Computed values

reaction Rh(EtCp)(cod)* → Rh(EtCp)* + cod* on Rh(211) precovered with 7.9 NH per nm², 1.78 nm² cell, cod: 1,5-cyclooctadiene by optB88-vdW//rev-vdW-DF2 (remark: the same calculation in rev-vdW-DF2 missed its lab check on clean surfaces' barriers; the clean surface was searched harder than the layer; DFT didn't follow the whole path; it binds differently on the clean surface; the clean surface's value is doubtful) => transition-state energy relative to that on the clean surface, both referenced to the gas phase 3.28 eV
reaction Ti(CH3CH(CH3)O)4(g) + 9/2 [AlH(CH3)2]2(g) → Al3Ti(s) + 6 AlH2(CH3)(g) + 4 CH3C(CH3)O(g) + 4 CH3CHCH2(g) + 13/2 H2(g) by ωB97M-V with measured sublimation enthalpies and rev-vdW-DF2's formation energy of the solid (remark: this method missed its lab check) => enthalpy change of the reaction at 298 K 16.08 eV
Ag(001)/P4mm-PbZr0.5Ti0.5O3(001)/Ag(001) junction in short circuit, 16 cation planes thick, ending in (Zr,Ti)O2 below and PbO above, ordered alloy, fcc Ag strained to fit the film, single domain by RPBE on r2SCAN+rVV10 geometries (remark: not checked against measurements; sensitive to the k-mesh; an interface reacted; a band edge may be pinned at the Fermi level) => shift in the average of the top and bottom electron barriers on switching the polarization from down to up 0.64 eV
adsorbate-free Co(0001), surface Co atom (bonded to 9 Co, and to C of the adsorbate; 0.1 Å above the adsorbate-free surface's top heavy atom; one of 3 alike) beside reacted SiMe3(NHSiMe3) (split into C5H16NSi2 (on Co) and CH3 (on Co)), coverage 0.68 per nm² by PBEsol ΔSCF on r2SCAN+rVV10 geometries (remark: its lab check passed, but had no case like this; its calibration, in a metal, may not carry over; other products may be lower; about the mean of a spin-split line) => Co 2p3/2 BE (vs. EF, one-point calibration to experiment) 778.21 eV
gas-phase reaction MoO2(acac)2 + SiH(NH2)3 → MoH(O)2(acac) + Si(NH2)3(OC(CH3)(CHC(O)(CH3))), second reactant: a molecular model of a hydride on nitride; surface modeled: silicon nitride; acac: acetylacetonate by ωB97M-V//ωB97X-D3(BJ) (ωB97X-V for some structures) (remark: not checked against measurements; part of the path wasn't followed, so the barrier may be higher) => H(TS) − H(separated reactants) at 298 K on the singlet (S = 0) surface 101.0 kJ mol⁻¹
the reaction Ir(EtCp)(chd)* → Ir(cyclo[CH2CHCHCHCHCH])(EtCp)* + H* on Ir(211) precovered with 1.6 (EtCp) per nm², 1.82 nm² cell, chd: 1,3-cyclohexadiene by harmonic transition-state theory on r2SCAN+rVV10//rev-vdW-DF2 (remark: the same calculation in rev-vdW-DF2 missed its lab check on clean surfaces' barriers; may be too fast, as any rise to the separated fragments isn't counted) => log₁₀ of the reaction probability per gas-surface collision at 300 °C, without blocking by the layer 0.0
In-Ga-Zn oxide (amorphous, 1:1:2 metal atomic ratio), O atom (bonded to 1 In and 2 Zn; 2.63 Å from the defect) at an O vacancy (charge +2; the missing O was bonded to 1 Ga and 3 Zn; nearest metals Zn at 2.1 Å, Zn at 2.3 Å, Ga at 2.9 Å, Zn at 2.9 Å and Zn at 3.4 Å) by r²SCAN (remark: such values missed their lab check; a learned potential made the glass) => ¹⁷O quadrupolar coupling constant C_Q 3.62 MHz, ηQ 0.32
CuAu-I ordered In0.5Ga0.5As [No. 115], Si–vacancy complex (Si(In)–V(In)), In and Ga in alternate (001) planes (the real alloy is mostly random), charge -2, Cs symmetry, local vibrational mode: the 3rd highest of 3 by HSE06 at r2SCAN's lattice => vibrational wavenumber in the harmonic approximation using a cell with 64 sites and a single k point 345 cm⁻¹
rutile germanium dioxide [No. 136], As–H complex (As(Ge)–H(i)), charge +1, spin 1/2, about C1 symmetry, nucleus: O with 2 Ge at 1.87 to 1.90 Å and 1 As at 1.97 Å, 1.97 Å from the atom with the most spin by HSE (remark: this charge is never the stable one) => isotropic hyperfine interaction with the oxygen-17 nucleus -110 MHz, axial component of the ¹⁷O hyperfine tensor, (A∥ − A_iso)/2 -13.4 MHz, nuclear quadrupole coupling constant of ¹⁷O 8.09 MHz, quadrupolar asymmetry parameter ηQ 0.21, net spin within the atom's Voronoi cell 0.085 electrons, s contribution to the site's PAW-sphere spin magnetisation 0.012 electrons
bixbyite yttrium oxide, F–Hf complex (F(O)–Hf(Y)), charge -1, spin 1/2, on the Y site with 6 O at a mean 2.28 Å, about C1 symmetry, nucleus: O with 4 Y at 2.22 to 2.30 Å, 4.07 Å from the atom with the most spin by r2SCAN on HSE06 geometries (remark: in a test radical the isotropic part was over 25% off the all-electron value) => isotropic hyperfine interaction with the oxygen-17 nucleus -19.4 MHz, axial component of the ¹⁷O hyperfine tensor, (A∥ − A_iso)/2 -4.16 MHz
reaction Sc(Me-amd)Cp2* → Sc(CH3NC(CH3)NCH2)Cp2* + H* on Sc/Si-terminated ScSi(010) (axes c < a < b), Me-amd: N,N'-dimethylacetamidinate by r2SCAN+rVV10//rev-vdW-DF2 (remark: the same calculation in rev-vdW-DF2 missed its lab check; further bonds break past the saddle) => transition-state energy referenced to the vapour-phase reactant -1.53 eV
MoP [P-6m2], free-standing 2.05 nm diameter [0001] nanowire, 73 atoms per repeat, as Mo37P36 by r²SCAN (remark: not checked against measurements; magnetic here, unlike the bulk, perhaps spuriously) => formation energy per atom relative to the bulk compound at 0 K (chemical potential of excess atoms taken from molybdenum metal) 0.425 eV/atom, E_excess/A_nominal at 0 K (surplus atoms vs. metallic Mo) 2.42 J/m^2
monoclinic HfO2 [P21/c], S on O's site next to Y on Hf's site, charge 0, spin 1/2, on the O site with 3 Hf at a mean 2.08 Å, about C1 symmetry, nucleus: O with 3 Hf at 2.06 to 2.24 Å and 1 S at 2.35 Å, 2.35 Å from the atom with the most spin by HSE (remark: this charge is never the stable one) => isotropic hyperfine interaction with the oxygen-17 nucleus -54.7 MHz, axial component of the ¹⁷O hyperfine tensor, (A∥ − A_iso)/2 -47.0 MHz, nuclear quadrupole coupling constant of ¹⁷O -3.16 MHz, quadrupolar asymmetry parameter ηQ 0.29, net spin within the atom's Voronoi cell 0.279 electrons, s contribution to the site's PAW-sphere spin magnetisation 0.008 electrons
breaking by OH⁻ in the presence of N(CH3)4⁺, in water, of the Si-Si bond of a corner SiH-Si on a ten-atom silicon cage capped with H (a (111)-face cluster model of silicon), 3 further explicit waters, etchant at 1 mol/L, its parts already together, associative path by PBE0-D3(BJ)/SMD//B3LYP-D4 (remark: this method missed its lab check; the change with temperature is unreliable) => log10 of the per-bond transition state theory rate in s⁻¹ at 80 °C with 1 M preformed etchant complex 3.5
short-circuited TiN(111)/Pca2_1-Hf0.5Zr0.5O2(001)/TiN(111) heterostructure with each electrode terminated by its Ti plane, 8 cation planes thick, ordered alloy, rock-salt TiN strained to fit the film, abrupt single-domain model, polarization counted from cubic fluorite, with 1/6 O removed for each outermost cation at its top interface by TASK on r2SCAN+rVV10 geometries (remark: not checked against measurements; a band edge is near the Fermi level in r2SCAN+rVV10, so carriers may spill into the film; electrons in the film probably pin an interface's barrier) => shift in the average of the top and bottom electron barriers on switching the polarization from down to up -0.12 eV
dimolybdenum carbide [No. 60], Na solute, rich limits set by the pure elements or spontaneous vacancies, ignoring other compounds by RPBE on r2SCAN geometries (remark: not checked against measurements) => activation energy for interstitial diffusion at equilibrium under Mo-rich conditions, referenced to the most stable site 4.79 eV, activation energy for interstitial diffusion at equilibrium under C-rich conditions, referenced to the most stable site 5.06 eV